Simulation summary

When F on O's site in amorphous In-Ga-Zn oxide (In:Ga:Zn = 2:1:3) (at an O site originally bonded to In at 2.05 Å, Zn at 2.16 Å, In at 2.28 Å, In at 2.29 Å) is calculated with DD-PBE0 (remark: a learned potential made the glass; not checked against measurements; one site in one model; the ion has left its site, so it's more like an interstitial near a neutral vacancy), the (+/-) level's depth below the conduction band minimum is -1.00 eV.
We ran HSE06 (relaxed in HSE06) on F on O's site in amorphous In-Ga-Zn oxide (In:Ga:Zn = 1:4:1) (at an O site originally bonded to Ga at 1.80 Å, Ga at 1.81 Å, Ga at 2.03 Å) (remark: a learned potential made the glass; not checked against measurements; one site in one model; the ion has left its site, so it's more like an interstitial near a neutral vacancy) and found that its (+/-) level's depth below the conduction band minimum is -0.40 eV.